{"compound": "amorphous Ga2O3", "system": "O atom (bonded to 3 Ga at 1.84 to 1.94 Å), defect-free, quenched sample 6", "method": "HSE06 on r2SCAN geometries", "remark": "such values missed their lab check; a learned potential made the glass", "quadrupole coupling C_Q of ¹⁷O [MHz]": 3.79}